C10H10F6IN2P in C2/m, -1.5% (100) biaxial strain
functional: HSE06+D3(BJ)
theoretical lowest direct bandgap: 4.694 eV